Relaxed structures from a DFT study of a recoiling N atom in Si2N2O; sinoite structure, axes c < b < a, bonded to 3 Si, 200-atom cell at 0 K, 76° from pointing at a bonded neighbour, on a line that passes 0.2 Å from the N atom 3.9 Å ahead

They can include metastable forms, forms that only their symmetry keeps from distorting, and reference structures, such as a clean host or a free molecule. Many lattices were held, and may come from another functional. Learned potentials proposed many of the starting structures, and made any amorphous part.

A supercell after a recoil (80 N, 40 O and 80 Si atoms), relaxed in r2SCAN:
200
Lattice="8.8825 -5.4931 9.7056 -13.3237 2.7465 4.8528 0 -10.9861 -9.7056" pbc="T T T"
O -0.091 -9.776 -7.524
Si -1.651 -10.153 -7.287
N -2.014 -10.304 -5.612
N 1.831 -10.295 -5.589
N -2.557 -7.547 -5.605
O -0.092 -12.161 -5.092
O -4.49 -9.383 -5.088
O -0.048 -6.666 -5.136
Si -1.661 -11.816 -4.856
Si -1.609 -6.312 -4.863
Si 1.479 -11.812 -4.841
Si -6.058 -9.078 -4.807
Si -2.92 -9.055 -4.849
N -2.033 -11.66 -3.183
N 1.864 -11.681 -3.167
N -11.564 -8.942 -3.166
N -2.552 -8.903 -3.175
N 2.434 -8.933 -3.171
N -10.912 -6.182 -3.174
N -6.96 -6.152 -3.175
N -1.926 -6.158 -3.18
N -6.335 -8.88 -3.124
N -9.013 -9.946 -2.953
O 4.375 -12.564 -2.686
O -0.065 -9.831 -2.695
O -4.421 -6.964 -2.652
O -0.021 -4.277 -2.638
Si 2.806 -12.914 -2.414
Si -1.633 -10.159 -2.43
Si 1.5 -10.169 -2.419
Si -11.851 -7.413 -2.417
Si -2.864 -7.384 -2.422
Si -5.972 -7.332 -2.421
Si -7.378 -4.657 -2.426
Si -1.593 -4.637 -2.426
Si -7.602 -9.495 -2.157
O -8.907 -8.492 -2.187
N 6.3 -13.057 -0.764
N -1.974 -10.303 -0.751
N -6.411 -7.545 -0.756
N -1.988 -4.799 -0.757
N 1.967 -4.831 -0.756
N -2.585 -2.054 -0.776
N 2.449 -13.061 -0.733
N 1.843 -10.317 -0.738
N -7.043 -10.222 -0.729
N -2.524 -7.556 -0.748
N 2.458 -7.576 -0.748
N -10.867 -4.809 -0.746
N -7.022 -4.805 -0.75
O 4.362 -14.928 -0.267
O -0.075 -12.201 -0.265
O 4.364 -9.467 -0.277
O -4.472 -9.407 -0.257
O -0.038 -6.624 -0.274
O -4.51 -3.929 -0.283
O -0.082 -1.173 -0.314
O -8.948 -6.658 -0.224
Si 2.799 -14.578 0.025
Si 5.929 -14.568 -0.012
Si -1.638 -11.824 -0.005
Si 1.491 -11.836 0.01
Si -2.897 -9.065 0.002
Si 2.803 -9.093 0.003
Si -6.019 -9.046 0.035
Si -10.525 -6.331 0.004
Si -7.381 -6.317 0.002
Si -1.608 -6.305 0.003
Si 1.538 -6.325 -0.001
Si -11.807 -3.573 -0.001
Si -6.074 -3.576 -0.002
Si -2.943 -3.57 -0.02
Si -1.643 -0.823 -0.024
N -6.999 -11.648 1.622
N 2.457 -14.451 1.714
N 6.283 -14.416 1.667
N -1.992 -11.676 1.674
N 1.853 -11.695 1.688
N 6.884 -11.677 1.669
N -6.415 -8.915 1.692
N -2.558 -8.927 1.679
N 2.457 -8.944 1.682
N -7.001 -6.186 1.67
N -1.995 -6.179 1.673
N 1.849 -6.202 1.685
N 2.352 -3.459 1.683
N -11.452 -3.431 1.677
N -6.433 -3.444 1.674
N -2.593 -3.428 1.662
N -10.841 -0.679 1.677
N -7.039 -0.7 1.7
N -2.002 -0.682 1.657
O -8.949 -4.345 2.142
O -4.502 -12.567 2.161
O 4.366 -12.545 2.204
O -0.056 -9.816 2.186
O -4.494 -7.061 2.172
O 4.365 -7.059 2.169
O -0.095 -4.333 2.186
O -4.518 -1.563 2.158
Si -2.932 -12.91 2.429
Si 2.801 -12.924 2.448
Si 5.939 -12.902 2.428
Si -7.376 -10.155 2.412
Si -1.625 -10.167 2.435
Si 1.512 -10.174 2.436
Si -6.059 -7.402 2.44
Si -2.926 -7.415 2.429
Si 2.801 -7.425 2.434
Si -10.517 -4.676 2.425
Si -7.382 -4.678 2.413
Si -1.661 -4.663 2.427
Si 1.463 -4.699 2.441
Si -11.775 -1.911 2.438
Si -6.082 -1.931 2.43
Si -2.95 -1.913 2.412
Si -7.357 0.795 2.509
N -2.567 -13.065 4.102
N 2.425 -13.077 4.121
N -1.999 -10.314 4.106
N 1.883 -10.316 4.108
N 6.895 -10.295 4.093
N -6.429 -7.566 4.106
N -2.58 -7.562 4.106
N 2.439 -7.564 4.111
N 6.301 -7.547 4.077
N -7.039 -4.844 4.086
N -2.006 -4.812 4.104
N 1.845 -4.825 4.115
N -6.433 -2.111 4.097
N -2.599 -2.066 4.093
N 2.393 -2.069 4.103
N -10.886 0.657 4.117
N -6.945 0.615 4.196
O -0.063 -12.145 4.633
O -4.507 -9.436 4.587
O 4.385 -9.408 4.604
O -0.077 -6.684 4.598
O -4.51 -3.98 4.561
O 4.345 -3.874 4.583
Si -6.074 -9.086 4.848
Si 5.957 -9.059 4.844
Si -7.398 -6.352 4.844
Si -6.076 -3.631 4.823
Si -2.957 -3.583 4.845
Si -1.639 -11.827 4.867
Si 1.51 -11.822 4.87
Si -2.94 -9.079 4.856
Si 2.813 -9.074 4.863
Si -1.643 -6.325 4.856
Si 1.491 -6.336 4.867
Si 2.771 -3.573 4.855
O -8.875 -1.17 4.86
Si -10.475 -0.835 4.902
Si -11.84 1.9 4.85
Si -7.267 -0.899 5.024
N -2.574 -8.923 6.531
N 2.44 -8.912 6.536
N 6.337 -8.908 6.515
N -7.038 -6.194 6.518
N -2.006 -6.168 6.53
N 1.843 -6.177 6.545
N 6.851 -6.139 6.468
N -6.439 -3.466 6.493
N -2.619 -3.419 6.526
N 2.431 -3.437 6.537
O -0.068 -9.85 7.002
O -4.509 -7.058 7.019
O 4.369 -7.064 7.01
O -0.088 -4.296 7.039
O -4.56 -1.514 6.962
Si -6.154 -1.867 7.111
Si 5.945 -7.391 7.249
Si -1.641 -10.17 7.279
Si -6.077 -7.414 7.268
Si -2.94 -7.408 7.281
Si 2.801 -7.401 7.289
Si -7.392 -4.676 7.259
Si 1.48 -4.66 7.294
Si -1.661 -4.647 7.278
Si -2.994 -1.895 7.267
Si -10.625 0.796 7.269
N -6.519 -2.011 8.824
N 6.872 -4.804 8.926
N -2.611 -2.044 8.944
N -2.576 -7.549 8.957
N 2.446 -7.549 8.967
N -2.026 -4.801 8.953
N 1.847 -4.809 8.971
O -0.071 -6.665 9.431
O -4.539 -3.847 9.42
Si -6.117 -3.518 9.634
Si -1.636 -6.311 9.701
Si 1.493 -6.322 9.722
Si -2.962 -3.561 9.702
Si -7.409 -0.787 9.651
N -2.566 -3.437 11.377
O -0.039 -4.308 11.982
Si -6.081 -1.903 12.101
Si -1.62 -4.663 12.154
